r2SCAN+rVV10 predicts that the monoclinic ordered CdGeAs$_{0.5}$P$_{1.5}$(30$\bar{1}$) surface (space group C2) has a surface energy of 0.84 J m⁻².
r2SCAN gives hexagonal InIrTb (space group P$\bar{6}$2m) a shear modulus μ of 39 GPa and an elastic modulus of 106 GPa.
r2SCAN+rVV10 gives monoclinic AlSe$_{3}$Y (space group Pm) a formation energy from the elements of -1.57 eV atom⁻¹.
r2SCAN gives orthorhombic O$_{7}$Ta$_{2}$Th (space group Imma) a bulk modulus B of 154 GPa.
r2SCAN+rVV10 gives orthorhombic rhodium monoarsenide (RhAs) (space group Pnma) a mass density of 9.56 g/cm3, an energy above the lowest-energy combination of other phases of 14 meV per atom, a crystal binding energy relative to isolated atoms of 4.98 eV atom⁻¹ and a D(E$_{F}$) of 0.42 per eV per atom. As measured, RhAs (Pnma) has a density of 9.72 g/cm³ (cherepanovite, natural mineral with minor Ru, Pt, Ni, calculated from X-ray cell).
HSE06 predicts that orthorhombic Ba$_{2}$CdTe$_{3}$ (space group Pnma) has a calculated minimum vertical gap between the valence and conduction bands of 2.20 eV and a calculated E$_{g}$^SOC of 1.94 eV.
r2SCAN+U predicts that weberite-type Ag$_{2}$CrF$_{7}$Ni (space group Imma) has a bulk modulus B of 88 GPa.
RPBE gives the (001) surface of TlCu6S4 (space group I4/mmm) (remark: relaxed again to a volume 8% larger than its try's) an energy of oxygen adsorption with the revised Perdew–Burke–Ernzerhof (RPBE) functional of 2.06 eV.
PBEsol predicts that orthorhombic Ge$_{3}$Sc (space group Cmcm) has a mean surface energy of the equilibrium morphology of 1.106 J m⁻², a percentage of total facet area from the dominant form in the equilibrium morphology of 39 %, a flatness of the crystal's equilibrium form of 1.04, a crystal elongation from the Wulff construction of 1.05, a particle sphericity from the Wulff construction of 0.95 and an energy of formation of a 5 nm nanocrystal of -0.323 eV atom⁻¹.
rev-vdW-DF2 gives orthorhombic AgBi$_{3}$ (space group Imm2) a formation energy from the elements of 0.12 eV atom⁻¹.
r2SCAN predicts that the orthorhombic Al$_{5}$Ca$_{2}$Rh$_{3}$(100) surface (space group Ibam) has a surface energy of 1.26 J m⁻².
r2SCAN predicts that triclinic C$_{16}$CrLu$_{7}$Nb$_{8}$ (space group P$\bar{1}$) has a formation energy from the elements of -0.60 eV atom⁻¹.